First-principles data

When Ca2Pt4GaSn3 (space group P-4m2, #115) is calculated with HSE06, the density of states N(E) averaged over approximately EF ± 0.4 eV is 0.394 states/eV per atom.
We ran HSE06 on Vac_Ni[0] in WRhPtNi (space group I-4m2, #119) (simulation box of 32 atoms) and found that its density of states N(E) averaged over approximately EF ± 0.4 eV is 0.418 states/eV per atom.
We ran GAM on Vac_N[0] in HfZrCN (space group I-4m2, #119) (simulation box of 32 atoms) and found that its density of states N(E) averaged over approximately EF ± 0.4 eV is 0.262 states/eV per atom.
We ran PBEsol on Hf substituting for Nb (next to 7 Mo and 1 Nb) in Nb9Mo7 (space group Pm-3m) (1 in 18) and found that its density of states N(E) averaged over approximately EF ± 0.4 eV is 0.822 states/eV per atom.
When Ti_As[0] (next to 3 Ti and 3 Zr) in ordered Zr0.75Ti0.25Sb0.5As0.5 (space group P3m1, #156) (simulation box of 32 atoms) is calculated with HSE06, the density of states N(E) averaged over approximately EF ± 0.4 eV is 0.437 states/eV per atom.
When In2S (space group R-3m) is calculated with LDA, the density of states N(E) averaged over approximately EF ± 0.4 eV is 0.334 states/eV per atom.
When Pd_Cu in MgPtCuIn (space group F-43m, #216) (1/8 substitution) is calculated with r2SCAN+rVV10, the density of states N(E) averaged over approximately EF ± 0.4 eV is 0.296 states/eV per atom.
We ran PBEsol on TiCrC2 (space group P63/mmc, #194) and found that its density of states N(E) averaged over approximately EF ± 0.4 eV is 0.223 states/eV per atom.
We ran BLYP on WRh7 (space group Fm-3m, #225) and found that its density of states N(E) averaged over approximately EF ± 0.4 eV is 1.101 states/eV per atom.
When Ga_Al in MgLa3Al2 (space group P4/mmm, #123) (1/8 substitution) is calculated with HISS, the density of states N(E) averaged over approximately EF ± 0.4 eV is 0.522 states/eV per atom.
When Mg3PdGa2Al3 (space group P31m) is calculated with rMS-RPBEl, the density of states N(E) averaged over approximately EF ± 0.4 eV is 0.345 states/eV per atom.
When In substituting for Zn in MgTiZn2 (space group P4/mmm) (1 in 16) is calculated with optB88-vdW, the density of states N(E) averaged over approximately EF ± 0.4 eV is 0.593 states/eV per atom.